[rev-vdW-DF2] bilayer of α-In2Se3 (fourfold side down) on α-In2Se3 (fourfold side up) in AcBbA AbBcA stacking, at +4% biaxial strain, sites lettered from the bottom, anions in capitals (remark: not checked against measurements; sensitive to the choice of valence shells): energy difference from the AcBbA BcCaB-stacked bilayer = 117.26 meV per unit cell, vdW gap d_vdW (atomic plane to atomic plane) = 3.838 Å